According to r2SCAN+rVV10, a surface Cu atom (bonded to 9 Cu, and to C of the adsorbate; 0.2 Å above the adsorbate-free surface's top heavy atom; one of 4 alike) beside intact adsorbed Co2(CO)8 on clean (111) surface of copper (adsorbate coverage of 1.14 per nm²) (remark: at best metastable, as a reacted form is lower) has a shortest bond length Cu-Cu of 2.50 Å, a longest bond length Cu-Cu of 2.61 Å and a bond length Cu-C (to the adsorbate) of 1.98 Å.